DFT results

Task: estimate the PBEsol result for a (010)-oriented surface of CaGaLiN2 (P21/c) (slab thickness = 6.9 Å).
Answer: surface energy γ 1.36 J/m²

Q: What does HSE06 give for CsTe2Ti (C2/c)?
A: The polycrystalline shear modulus in the Voigt-Reuss-Hill approximation is 5.48 GPa, the E_Hill is 14.09 GPa, the maximum atom-resolved spin moment is 1.000 μB, the Hill-averaged Poisson ratio is 0.284, the longitudinal sound velocity vl (polycrystalline) is 2.087 km/s and the S-wave velocity of the polycrystalline material is 1.146 km/s.

Q: What does HSE06 give for a thin film exposing the (110) face of BaS3V (ca. 11 Å thick, outermost sulfur exchanged for tellurium) (remark: doubtful)?
A: The calculated E_gap is 0.62 eV.

Task: estimate the PET-OMAD-S (machine-learned potential) result for the (100) surface of Mg2LaInSi (I4mm) (6.6 Å film).
Answer: surface energy γ 0.92 J/m²

Q: What does MS1 give for a (11-20)-oriented surface of ordered Ga0.25Al0.75As0.5Sb0.5 (P3m1) (slab thickness = 10.4 Å) (remark: doubtful: it includes the strain energy of another functional's geometry)?
A: The surface energy γ is 0.54 J/m².

Q: What does HSE06 give for the (110) surface of RaF2 (Fm-3m) (4.5 Å film)?
A: The electron affinity χ is 0.89 eV.

Q: What does r²SCAN give for a (100)-oriented surface of Cu2O3Zn (Pmmn) (slab thickness = 7.8 Å)?
A: The electron affinity χ is 4.58 eV.

Q: What does PET-MAD-S 1.6 (machine-learned potential) give for AsS2Sc3 (P-3m1)?
A: The min. optical phonon freq. at Γ (imag. as negative) is 124.5 1/cm.

Task: estimate the PBEsol result for BaCoO6Os (P312).
Answer: calculated largest gap near EF 0.223 eV and calculated E_gap (HOMO-LUMO) 0.223 eV

Task: estimate the r²SCAN result for W_{Sc} in HfNScZr2 (P2/m) (1 in every 6 substituted).
Answer: unit cell dimension a 4.415 Å, unit-cell parameter b 4.548 Å, lattice parameter c 4.602 Å, mean distance between the dopant and its 12 nearest neighbours 3.145 Å and lattice volume change on a per-atom basis -1.869 %

Task: estimate the r²SCAN+D3(BJ)-ATM result for a neutral N vacancy in NaTaN2 (I-42d) (32-atom cell, from the pure elements).
Answer: energy of formation 4.21 eV

Task: estimate the PBEsol result for Al2CoMn4Ni (P-4m2) (remark: doubtful).
Answer: density 7.128 g/cc, mean nearest-neighbour (NN) spacing 2.450 Å, mean nearest-neighbour (NN) distance of cobalt for a coordination number of 8 2.449 Å and mean nearest-neighbour (NN) distance of nickel for a coordination number of 8 2.462 Å

Task: estimate the PBEsol result for Ga_{Al} (site 4 of 6) in Al6Co2Ni3Rh (P4mm) (1 in every 24 substituted) (remark: doubtful).
Answer: total magnetization of the cell 1.218 μB

Task: estimate the BEEF-vdW result for Ga substituting for Si (3-fold site) in Yb3Si5 (P31m) (1 in 15) (remark: doubtful: it includes the strain energy of another functional's geometry).
Answer: substitution energy E_sub -0.04 eV

Q: What does PBEsol give for neutral In_{Al} (site 1 of 2) in ordered Sc0.4In0.2Al0.4N (Imm2) (cell size N_atoms = 50)?
A: The calculated largest gap near EF is 1.396 eV and the calculated E_gap (HOMO-LUMO) is 1.396 eV.

Task: estimate the r²SCAN result for a (010)-oriented surface of Ge2Ru2Sr (Fddd) (slab thickness = 7.8 Å).
Answer: near-Fermi-level density of states (DOS, window half-width ≈ 0.2 eV) 0.640 states/eV per atom